Simulation summary

SOGGA predicts that cubic TiFeCoSn(110) [#216] (8.5 Å film) (remark: doubtful: it includes the strain energy of another functional's geometry) has a surface energy γ of 2.3 J m⁻². HSE06 predicts that a Ba substitutional on Cs in cubic Cs2KMoF6 [#225] (1 in 6) (remark: doubtful: the cell's symmetry or starting geometry may have kept it from a lower structure) has a computed widest gap in the density of states around E_F of 2.484 eV and a computed energy separation between the highest filled and lowest empty states of 0.000 eV. PET-OMat-S (machine-learned potential) predicts that monoclinic niobium diarsenide [#12] has an E_f of -0.5 eV per atom. r2SCAN+SOC gives a neutral Th self-interstitial in cubic ThPt4Ge12 [#204] (34-atom cell) a density of states N(E) averaged over approximately E_F ± 0.4 eV of 0.341 states/eV per atom. PBEsol predicts that tetragonal CoAg2Al2(100) [#107] (11.8 Å film) has a surface energy γ of 1.5 J m⁻². r2SCAN+D4 gives Sr2TeBr2 [P-3m1] a computed widest gap in the density of states around E_F of 3.334 eV and a computed energy separation between the highest filled and lowest empty states of 3.334 eV. r2SCAN predicts that monoclinic Y6GeTe3Se2 [#12] has an E_f of -1.7 eV per atom. PBEsol predicts that an I substitutional on S (next to 4 Cd) in tetragonal ordered Cd0.75Hg0.25S [#115] (1 in 16) has a substitutional energy of 0.8 eV. r2SCAN gives a Te substitutional on I in hexagonal SrCaNI [#186] (1 in 8) (remark: doubtful: the moment doesn't fit the electron count, so bands are partly filled on this k-mesh) a computed widest gap in the density of states around E_F of 2.281 eV and a computed energy separation between the highest filled and lowest empty states of 0.000 eV. r2SCAN gives monoclinic Ca3PdNi [#11] a computed band gap E_g of 0.0 eV. HISS+SOC gives trigonal ZrMo2SiC4(11-20) [#156] (8.5 Å film) an electron work function of 4.0 eV. r2SCAN+rVV10 predicts that neutral Mo on the Co site (next to 10 Co and 2 Mo) in tetragonal MoCo8 [#139] (27-atom cell) has a density of states N(E) averaged over approximately E_F ± 0.4 eV of 0.954 states/eV per atom, a spin polarization near the Fermi level of -33.70 %, a cell spin magnetic moment of 38.95 μB and a highest spin magnetic moment among all atomic sites of 1.867 μB.